Computed values

Calculations on Fe2Si (P-3m1) (+0.8% uniaxial strain along [0001]) with HSE12 yield a density of states within about 0.2 eV of the Fermi level of 0.288 states/eV per atom, a spin polarisation near the Fermi level of -28.29 % and a largest spin moment on one atom of 3.057 μB.